First-principles data

orthorhombic lead cadmium sulfide (Pb4CdS5) (Immm); r2SCAN; hole effective mass (harmonic mean over directions) 0.322 mₑ
triclinic C10H8Cl2AgI2N2 (P-1), (001) in-plane biaxial strain of -1.2%; r2SCAN+D3(BJ)-ATM; average volume per atom 14 Å3/atom
tetragonal sodium indium aluminum selenide (Na2InAlSe4) (I-4); AM05; electron effective mass m* 0.24 mₑ
Li4RuO4 (I4/m); r2SCAN; net magnetization 0.3 μB per atom
tetragonal Ta3PdAu2 intermetallic (P4/mmm), same cell size and shape as Ta3PdPt2; rVV10; average DOS within approximately ±0.2 eV of the Fermi level 0.644 states/eV per atom
rhombohedral cobalt chromium titanium selenide (CoCr2TiSe6) (R3); PET-OMat-S (machine-learned potential); bulk modulus B 71 GPa
orthorhombic In3BP2As2 (Cmm2); HSE06; crystallographic density D_x 5.199 g cm⁻³; mean nearest-neighbor separation 2.271 Å; a 7.949 Å; unit-cell edge length b 8.050 Å; lattice parameter c 5.660 Å; average nearest-neighbor distance at the 4-coordinate B site 2.109 Å
CsRbLa2O4 (P-6m2); optB88-vdW; ΔH_f -3.0 eV/atom